First-principles data

decomposition of surface-bound CHNH to surface-bound CNH and hydrogen adatom on Mo(111) / harmonic transition-state theory on rev-vdW-DF2 (remark: this method missed its lab check on barriers) / log10 of the forward rate constant in s⁻¹ (200 °C): 10.6 / log10 of the forward rate constant in s⁻¹ (300 °C): 11.0 / log10 of the forward rate constant in s⁻¹ (400 °C): 11.4 / log10 of the backward rate constant in s⁻¹ (300 °C, per site at unit coverages): 6.5
decomposition of surface-bound SiH2Cl2 to surface-bound SiH2Cl and chlorine adatom on Rh(211) / harmonic transition-state theory on r2SCAN+rVV10//rev-vdW-DF2 (remark: the same calculation in rev-vdW-DF2 missed its lab check on barriers; it probably has a faster way to split; the saddle is mainly another motion than the bond's breaking; the slab's lower magnetic state isn't used; further bonds break past the saddle) / log10 of the forward rate constant in s⁻¹ (200 °C): 12.4 / log10 of the forward rate constant in s⁻¹ (300 °C): 12.4 / log10 of the forward rate constant in s⁻¹ (400 °C): 12.4 / log10 of the reaction probability per collision from the gas (300 °C): 0.0